[r²SCAN] low-density amorphous InGaZnO4 (5.53 g/cm³), In atom (bonded to 4 O; to 5 O without the defect; 2.98 Å from the defect) at an O vacancy (charge +2; the missing O was bonded to 3 In; nearest metals In at 2.3 Å, In at 2.4 Å, In at 3.0 Å, Ga at 3.5 Å and In at 3.6 Å) (remark: such values missed their lab check, which had only other elements; a learned potential made the glass; includes a lasting rearrangement of the glass): ¹¹⁵In NMR quadrupolar coupling parameter C_Q = -408 MHz, asymmetry parameter of the nuclear quadrupole interaction = 0.84
[HSE06 on r2SCAN geometries] amorphous In-Ga-Zn oxide (In:Ga:Zn = 1:1:2), O atom (bonded to 2 In, 1 Ga and 1 Zn; to 2 In and 2 Zn without the defect; 3.55 Å from the defect) at interstitial H (charge -1; as a hydroxyl; nearest metals Zn at 2.4 Å, Zn at 2.5 Å, In at 2.7 Å, Zn at 2.8 Å and Zn at 3.3 Å) (remark: such values missed their lab check; a learned potential made the glass; metals trap two of the electrons, and in HSE06 such forms are almost never as stable as charge +1; includes a lasting rearrangement of the glass): ¹⁷O C_Q = -1.14 MHz
[r2SCAN+rVV10] Ge-substituted Hf0.5Zr0.5O2 with the tetragonal P42/nmc structure and an Ge cation fraction of 6.25%, lattice-matched to the polar phase's (001) plane under 0% biaxial strain, own minimum-energy orientation, cation disorder from a single Hf15Zr15Ge2O64 SQS (remark: the tetragonal cell is distorted, and is tetragonal only on average): Z*(Ge), mean = 3.96 e, Z*(Hf), mean = 5.24 e, Z*(Zr), mean = 5.33 e, Z*(O), mean = -2.60 e
[PBEsol ΔSCF on r2SCAN geometries] low quartz (silicon(IV) oxide), pair made of C on the O site and As on the Si site, charge -1, atom: Si with 3 O at 1.62 to 1.66 Å and 1 C at 1.77 Å, 1.7 Å from the defect (remark: such values missed their lab check; the frozen core may make Si's shifts 10 to 20% too large): Si 2p core-level shift relative to the perfect crystal = -2.21 eV